Calculated properties

Formula  System  Functional  Remark  Result
amorphous SiO2 surface at a coverage of 4.1 OH per nm²  O atom (in ClOP; bonded to P; accepting 2 H bonds from O) of the adsorbed product of the step O-H* + O-POCl2* → (O)2POCl* + HCl (earlier: POCl3 binds at O-H and loses Cl as HCl), adsorption density 0.69 nm⁻²  r²SCAN+rVV10  one small patch, and a learned potential made the glass; the surface is metastable, as it has a lower form; the product may have lower forms  bonded O–P distance 1.47 angstrom; min. accepted H-bond length (H···A, donor O) 1.85 angstrom; height z (z = 0 at the top heavy atom of the adsorbate-free surface) 0.5 angstrom
pristine copper (111) substrate  O atom (bonded to P, and to Cu of the surface) of intact adsorbed PO(OMe)3, adsorption density 1.14 nm⁻²  r²SCAN+rVV10  -  bonded O–P distance 1.48 angstrom; O–Cu(surf) bond length 2.08 angstrom; height z (z = 0 at the top heavy atom of the adsorbate-free surface) 2.2 angstrom